Computed values

Formula; Symmetry; Case; observed; Functional; Result
B8 BaO; -; -; BaO (Fm-3m): band gap 4.2 eV (single crystal); AM05; calculated band gap 2.39 eV
orthorhombic TiNbSi4; F222; +1.5% biaxial strain in the (100) plane; -; DFT-PBEsol; "lattice constant a 4.753 Å; lattice constant b 8.368 Å; lattice constant c 8.713 Å; density 4.851 g/cm³; mean distance to the nearest neighbour 2.561 Å; shortest distance from Nb to its first shell of neighbours 2.606 Å"